We ran GGA-PBEsol on neutral Ga_As (site 3 of 3) in ordered In₀.₇₅Ga₀.₂₅P₀.₅As₀.₅ in No. 115 (32-atom cell, from the pure elements) and found that its defect formation energy is 1.75 eV. When Ta₅TiWCo₅ in No. 8 is calculated with EAM (force field) (remark: not the ground state), the shear modulus (Hill average) is 34.86 GPa, the Young's modulus (Hill average) is 97.28 GPa, the highest zone-centre vibration of the computed cell is 254.1 cm⁻¹, the energy of mixing from Ti6WCo5 and Ta6WCo5 in the Immm structure is 4.746 meV/atom, the Poisson's ratio (Hill average) is 0.396 and the longitudinal speed of sound in a polycrystal is 3.882 km/s. When Mo substituting for Cr (site 1 of 2) in HfNb2Cr2N5 in R3m (1 in 8) is calculated with r²SCAN (remark: doubtful: the cells may differ in a second way, such as a distortion that only some of them made, so their differences needn't come from the stated change), the substitution energy is 0.22 eV. We ran r²SCAN on N_O (next to 3 Nb) in TaNbO₅ in No. 11 (5% N) and found that its lattice constant a is 3.906 Å, its lattice constant b is 3.854 Å, its lattice constant c is 13.02 Å, its mean distance from the doped site to its 3 nearest neighbours is 2.107 Å and its change in volume per atom is 0.491 %. We ran HSE on neutral Mo_W (site 1 of 2) in NbW₄MoC₆ in No. 187 (48-atom cell) and found that its density of states within about 0.4 eV of the Fermi level is 0.214 states/eV per atom. When Cs2RbGaF6 in Fm-3m is calculated with HISS, the theoretical band gap is 9.49 eV. When Re_Cu in BaCu₂O₂ in No. 141 (25% Re) is calculated with HSE, the theoretical widest gap near the Fermi level is 1.784 eV and the theoretical gap between filled and empty levels is 1.784 eV. When neutral Vac_Co in Rb₂Co₂NiS₄ in No. 69 (36-atom cell) is calculated with r²SCAN, the mean outward shift of the defect site's first shell of neighbours is 0.244 Å and the largest shift of a host atom is 0.286 Å. When neutral Vac_Bi in ScZrBi in No. 139 (30-atom cell) is calculated with r²SCAN, the density of states within about 0.4 eV of the Fermi level is 1.014 states/eV per atom. When Ge_Al (next to 8 Al and 4 V) in TaVAl₆ in No. 123 (4.17% Ge) is calculated with mBEEF, the density of states within about 0.4 eV of the Fermi level is 0.236 states/eV per atom. When a (100) slab of SrNi₂Ga₂ in No. 129 (4.2 Å film) is calculated with r²SCAN, the work function is 2.29 eV. When a (110) slab of NbRhSb in No. 216 (10.9 Å film) is calculated with r²SCAN, the surface energy is 1.12 J/m². When Au₂Cu₃ in No. 166 is calculated with EAM (force field), the elastic constant C44 is 26.20 GPa, the Poisson's ratio (Hill average) is 0.374, the longitudinal speed of sound in a polycrystal is 3.701 km/s, the transverse speed of sound in a polycrystal is 1.659 km/s and the elastic Debye temperature is 226.8 K. We ran OFR2 on Sn substituting for Al in ZrRhAl2 in P4/mmm (1 in 16) and found that its density of states within about 0.4 eV of the Fermi level is 0.560 states/eV per atom. When Cr_V in VMoO₅ in No. 85 (1 in 4) is calculated with r²SCAN+rVV10 (remark: doubtful: the run may have ended in a false, metastable or unconverged electronic or spin state), the largest spin moment on one atom is 1.634 μB. We ran GGA-PBEsol on vacancy-ordered double perovskite Rb₂TiCl₆ in No. 225 and found that its theoretical band gap is 2.11 eV. When Ir_Pt (next to 6 Pt and 6 Rh) in Rh₅Pt₇ in No. 12 (1 in 21) is calculated with optB88-vdW, the density of states within about 0.4 eV of the Fermi level is 1.584 states/eV per atom. When La₂AgBi in No. 123 is calculated with r²SCAN+SOC, the density of states within about 0.4 eV of the Fermi level is 0.849 states/eV per atom. When ZnO in No. 87 is calculated with HSE, the theoretical band gap is 2.77 eV. Experiment gives ZnO (phase not stated) a band gap of 3.4 eV (intrinsic, undoped). When neutral Vac_Te (site 3 of 6) in TiMo₃Se₂Te₆ in No. 156 (36-atom cell, from the pure elements) is calculated with HSE (remark: doubtful: it includes the strain energy of another functional's geometry), the defect formation energy is 2.93 eV. When Ca₃Ni₂Sn₄ in No. 12 is calculated with BEEF-vdW, the density of states within about 0.2 eV of the Fermi level is 0.550 states/eV per atom. When a (110) slab of NiAl₅ in No. 123 (9.9 Å film) is calculated with HSE (remark: doubtful: it includes the strain energy of another functional's geometry), the surface energy is 1.20 J/m². When a (100) slab of InAlBP₃ in No. 31 (11.1 Å film) is calculated with vdW-DF3-opt2, the ionization potential is 5.46 eV. We ran LDA on neutral Vac_K (12-fold site) in K₃Cu₂F₇ in No. 139 (24-atom cell, from the pure elements) (remark: doubtful: it includes the strain energy of another functional's geometry) and found that its defect formation energy is 5.57 eV. We ran LDA on Ru_Ir in rutile-type IrO₂ (1 in 8) (remark: doubtful: it includes the strain energy of another functional's geometry) and found that its substitution energy is -0.86 eV. We ran r²SCAN+D3(BJ) on Cu₂HfSe₃ in No. 11 and found that its mean spacing of the layers is 6.202 Å. We ran MS1 on Te_S (site 4 of 4) in TaPt₃S₄Se₄ in No. 156 (1 in 12) and found that its density of states within about 0.4 eV of the Fermi level is 0.185 states/eV per atom. We ran PET-OMat-S (machine-learned potential) on Pd₆Ge₂S in No. 189 and found that its shear modulus (Hill average) is 28.35 GPa, its Young's modulus (Hill average) is 79.69 GPa, its elastic constant C11 is 180.4 GPa, its elastic constant C12 is 143.7 GPa, its elastic constant C13 is 128.5 GPa and its elastic constant C33 is 138.2 GPa. We ran GGA-PBEsol on a (010) slab of ordered In₀.₄Al₀.₆P₀.₆As₀.₄ in No. 8 (6.1 Å film) and found that its electron affinity is 4.98 eV. We ran r²SCAN on W_Mo in β-ZnMoO₄ (1 in 4) and found that its lattice constant a is 4.676 Å, its lattice constant b is 5.736 Å, its lattice constant c is 4.882 Å, its mean distance from the doped site to its 4 nearest neighbours is 1.845 Å and its change in volume per atom is 0.138 %. When Au_Nb in A15 Nb₃Ir (1 in 24) is calculated with HSE (remark: doubtful), the substitution energy is 1.34 eV. When Hf_V in B2 VRu in No. 221 (1 in 16) is calculated with HSE (remark: doubtful: it includes the strain energy of another functional's geometry), the substitution energy is -0.64 eV.